Simulation summary

Calculations on Ge substituting for P in AlPS4 (I-4) (20% Ge) with r²SCAN0 yield a calculated occupied-unoccupied gap of 0.000 eV.

With r²SCAN+rVV10, we obtain for the Te_P defect in trigonal Zn₂PBr (P3m1) (sublattice concentration 1/9) a calculated occupied-unoccupied gap of 0.000 eV.

With LDA, we obtain for trigonal Y₂Sc₃AlN₆ (P3m1) a calculated occupied-unoccupied gap of 0.000 eV.

With PBEsol, we obtain for a neutral Ti vacancy in D019 Ti3Ga (P63/mmc) (24-atom cell) a calculated occupied-unoccupied gap of 0.000 eV.

With PBE, we obtain for S substituting for N in rock-salt ScN (Fm-3m) (12.5% S) a calculated occupied-unoccupied gap of 0.000 eV.

With PBEsol, we obtain for the Sb_Ga (q = 0) defect (site 3 of 6) in triclinic Ga₆AlAs₆Sb (P1) (28-atom simulation cell) a calculated occupied-unoccupied gap of 0.000 eV.

Calculations on the Br_S defect in beta-HgS (sublattice concentration 1/16) with LDA yield a calculated occupied-unoccupied gap of 0.000 eV.

With PBEsol0, we obtain for the V_Mo (q = 0) defect in 2H-MoS₂ (P6₃/mmc) (biaxial ε∥ = +2.4% on (0001), 24 atoms/cell) (remark: doubtful: the moment doesn't fit the electron count, so bands are partly filled on this k-mesh) a calculated occupied-unoccupied gap of 0.000 eV, a total spin magnetic moment of the cell of 1.5 μB and a maximum site-projected spin moment of 0.178 μB.

Calculations on a neutral H interstitial in NbP (I41md) (36-atom cell) with MS2 yield a calculated occupied-unoccupied gap of 0.000 eV.

Calculations on the Liᵢ (q = 0) defect in rutile-type CoF₂ (biaxial ε∥ = -1.6% on (001), 24 atoms/cell) with PW91 yield a calculated occupied-unoccupied gap of 0.000 eV.

Calculations on trigonal MoSTe (P-3m1) (with -0.8% equibiaxial strain parallel to (0001) in the ordered crystal's frame) with PBE+D3(BJ) yield a calculated occupied-unoccupied gap of 0.047 eV.

Calculations on the Si_Co (q = 0) defect in B20 CoSi (32-atom simulation cell) with r2SCAN yield a calculated occupied-unoccupied gap of 0.000 eV.

Calculations on Bi5SbTe6 (P3m1) with PBEsol+D3(BJ) yield a calculated occupied-unoccupied gap of 0.021 eV.

With PBEsol, we obtain for the Rh_Sc (q = 0) defect in B2 ScRh (32-atom simulation cell) (remark: doubtful: the moment doesn't fit the electron count, so bands are partly filled on this k-mesh) a calculated occupied-unoccupied gap of 0.000 eV.

Calculations on the P_Se defect (site 2 of 3) in rhombohedral Mg₂Hg₂TeSe₃ (R3m) (sublattice concentration 1/12) with LDA (remark: doubtful: the moment doesn't fit the electron count, so bands are partly filled on this k-mesh) yield a calculated occupied-unoccupied gap of 0.000 eV.

Calculations on rhombohedral TlAlPAs (R3m) with LDA yield a calculated occupied-unoccupied gap of 0.000 eV.